Computed values

Task: estimate the HSE result for Sc$_{3}$Co$_{2}$Ga (P4/mmm, #123) (-3.6% uniaxial strain along [001], other dimensions held).
Answer: net moment 0.24 μB/atom

Task: estimate the WC result for NiCu (R$\bar{3}$m, #166).
Answer: net moment 0.20 μB/atom